First-principles data

Ge4SSe3 (P-1, triclinic) by PET-MAD-S 1.6 (machine-learned potential) (remark: doubtful: it includes the strain energy of another functional's geometry) => total-energy difference E − E(ordered Pm) -1.151 meV atom⁻¹
In2SeS (C2/m, monoclinic) by HSE06 hybrid DFT (remark: doubtful: it includes the strain energy of another functional's geometry) => total-energy difference E − E(ordered Pm) 3.649 meV atom⁻¹
Al3GaN4 (P1, triclinic), ordered, space group Cm, 42% unlike pairs by SCAN (remark: doubtful: it includes the strain energy of another functional's geometry) => total-energy difference E − E(ordered Pm) 0.954 meV atom⁻¹
AlGaAs2 (Pmn21) by GFN1-xTB (tight binding) => total-energy difference E − E(ordered Pm) -1.333 meV atom⁻¹
AlGaN2 (Cm, monoclinic) by r2SCAN meta-GGA (remark: doubtful: it includes the strain energy of another functional's geometry) => total-energy difference E − E(ordered Pm) -3.952 meV atom⁻¹
In8As5Sb3 (Pmm2, orthorhombic), ordered, space group Pmm2, 38% unlike pairs by DFT (PBE) => total-energy difference E − E(ordered Pm) -3.301 meV atom⁻¹
AlGaNAs (Pmc2_1, orthorhombic) by DFT (PBE) (remark: doubtful: it includes the strain energy of another functional's geometry) => total-energy difference E − E(ordered Pm) -18.59 meV atom⁻¹
SnGe3C4 (R-3m) by GFN1-xTB (tight binding) => total-energy difference E − E(ordered Pm) 43.72 meV atom⁻¹
Ti3HfSi4 (Pmc2_1, orthorhombic) by PET-MAD-S 1.6 (machine-learned potential) => total-energy difference E − E(ordered Pm) 6.562 meV atom⁻¹
ZnMgO2 (Pmm2, orthorhombic), Pmm2 atomic arrangement by r2SCAN meta-GGA => total-energy difference E − E(ordered Pm) 3.729 meV atom⁻¹
NbZr2CN2 (Cm, monoclinic), ordered, space group Cm, 44% unlike pairs by MACE-MPA-0 (machine-learned potential) => total-energy difference E − E(ordered Pm) -13.84 meV atom⁻¹
Hg2MgCdSTe3 (Amm2, orthorhombic) by DFT (PBE) => total-energy difference E − E(ordered Pm) -1.009 meV atom⁻¹
BiSb3Te6 (R-3m, rhombohedral) by r2SCAN+D4 (remark: doubtful: it includes the strain energy of another functional's geometry) => total-energy difference E − E(ordered Pm) 0.040 meV atom⁻¹
Ge2SSe (Pmn2_1, orthorhombic) by DFT (PBEsol) (remark: doubtful: it includes the strain energy of another functional's geometry) => total-energy difference E − E(ordered Pm) 0.321 meV atom⁻¹
WHfO5 (C2/m, monoclinic), ordered, space group Cm, 71% unlike pairs by DFT (PBE) (remark: doubtful: it includes the strain energy of another functional's geometry) => total-energy difference E − E(ordered Pm) -40.82 meV atom⁻¹
Pt2SSe3 (P1, triclinic) by r2SCAN+rVV10 (remark: doubtful: it includes the strain energy of another functional's geometry) => total-energy difference E − E(ordered Pm) -0.115 meV atom⁻¹
Sn4SSe3 (P-1, triclinic) by MACE-MPA-0 (machine-learned potential) (remark: doubtful: it includes the strain energy of another functional's geometry) => total-energy difference E − E(ordered Pm) -0.798 meV atom⁻¹
Al2GaBN4 (Fmm2, orthorhombic) by DFT (PBEsol) (remark: doubtful: it includes the strain energy of another functional's geometry) => total-energy difference E − E(ordered Pm) 0.729 meV atom⁻¹
Mo5W3N8 (Pmm2, orthorhombic), ordered, space group Pmm2, 31% unlike pairs by r2SCAN+SOC (remark: doubtful: it includes the strain energy of another functional's geometry) => total-energy difference E − E(ordered Pm) -49.10 meV atom⁻¹
AlInAsSb (Pmm2, orthorhombic) by PET-OMAD-S+D3(BJ) (machine-learned potential) => total-energy difference E − E(ordered Pm) -7.763 meV atom⁻¹
Ga4Sb3Bi (P1, triclinic), ordered, space group Cm, 42% unlike pairs by PW91 (remark: doubtful: it includes the strain energy of another functional's geometry) => total-energy difference E − E(ordered Pm) 0.634 meV atom⁻¹
AlGa3As4 (Cc, monoclinic) by GFN1-xTB (tight binding) => total-energy difference E − E(ordered Pm) -0.339 meV atom⁻¹
Bi3SbTe6 (R-3m, rhombohedral) by PBE+D3(BJ) => total-energy difference E − E(ordered Pm) -0.037 meV atom⁻¹
Zn3MgO4 (Cc, monoclinic) by DFT (PBE) => total-energy difference E − E(ordered Pm) -0.185 meV atom⁻¹